Q: What does r2SCAN on HSE06 geometries give for the Mn_{Zr} defect in m-ZrO2 (defect charge -2, electron spin 5/2, point symmetry ~C1)?
A: The net spin on all the Mn atoms is 4.61 electrons, the net spin on all the O atoms is 0.32 electrons and the net spin on all the Zr atoms is 0.07 electrons.